Computed values

A Zn atom (bonded to 4 O at 1.84 to 2.06 Å) in amorphous InGaZnO₄ (a-InGaZnO₄) (defect-free, quenched sample 1) was studied in HSE06 on r2SCAN geometries (remark: such values missed their lab check; a learned potential made the glass), where its quadrupole coupling C_Q of ⁶⁷Zn equals -29.0 MHz.